DFT results

Task: estimate the rev-vdW-DF2 result for MgCdPb2O4 in No. 99.
Answer: average volume per atom 16.4 Å³/atom

Q: What does DFT-PBE give for hexagonal-diamond Ge in P63/mmc (+1.5% biaxial strain in the (0001) plane)?
A: The calculated band gap Eg is 0.00 eV.

Task: estimate the PET-OMAD-S (machine-learned potential) result for Li2HCl in P4/mbm.
Answer: lowest zone-center optical phonon frequency (negative if imaginary) -229.3 cm^-1

Q: What does DFT-r2SCAN give for HfGeO4 in P-421m?
A: The θD from elastic constants is 588.8 K.

Task: estimate the HSE06+D3(BJ)-ATM result for LaSc2RuO6 in No. 146 ([0001], [1-100] shear strain component = +2.25%).
Answer: highest spin moment of any atom 0.647 Bohr magnetons

Task: estimate the DFT-PBEsol result for ordered Ge0.25Si0.75O2 in No. 5 (+2.4% [010] uniaxial strain).
Answer: total energy per atom referenced to zero strain 0.761 meV/atom and uniaxial stress (+ tensile, − compressive) 1.092 GPa

Task: estimate the DFT-PBE result for MgCdTe2 in Pmn21.
Answer: enthalpy of formation -0.66 eV atom⁻¹

Q: What does PBE+D3(BJ) give for TeSe5 in No. 5 (remark: doubtful: the gap is so narrow that the bands may be inverted)?
A: The hole effective mass (harmonic mean over directions) is 0.178 m0.